- bismuth(0001)/tantalum hemicarbide (0001) stack: r2SCAN+rVV10 work of adhesion (at most twice the metal's surface energy) 0.71 J/m²
- bismuth(0001)/B-ended scandium diboride (0001) stack: r2SCAN+rVV10 work of adhesion (at most twice the metal's surface energy) 0.46 J/m²
- bismuth(0001)/zirconium monosilicide (111) stack: r2SCAN+rVV10 work of adhesion (at most twice the metal's surface energy) 0.52 J/m²
- Sb(0001) on Sc-ended ScB2(0001) (aluminium diboride structure): r2SCAN+rVV10 work of adhesion (at most twice the metal's surface energy) 0.43 J/m²
- antimony(0001)/Mo-ended molybdenum diboride (0001) stack: r2SCAN+rVV10 work of adhesion (at most twice the metal's surface energy) 0.42 J/m²
- strontium(111)/B-ended hafnium diboride (0001) stack: r2SCAN+rVV10 work of adhesion (at most twice the metal's surface energy) 0.97 J/m²
- zinc(0001)/Ga-ended Ti2GaC(0001) stack: r2SCAN+rVV10 work of adhesion (at most twice the metal's surface energy) 1.31 J/m²
- titanium nitride (001)/Ta-ended ditantalum boride (001) stack: r2SCAN+rVV10 work of adhesion (at most twice the metal's surface energy) 3.17 J/m²
- Sb(0001) on WSi2(110) (molybdenum disilicide structure): r2SCAN+rVV10 work of adhesion (at most twice the metal's surface energy) 0.72 J/m²
- antimony(0001)/vanadium disilicide (0001) stack: r2SCAN+rVV10 work of adhesion (at most twice the metal's surface energy) 0.72 J/m²
- Pb(001) on B-ended Mo2B(001) (CuAl2 structure): r2SCAN+rVV10 work of adhesion (at most twice the metal's surface energy) 1.07 J/m²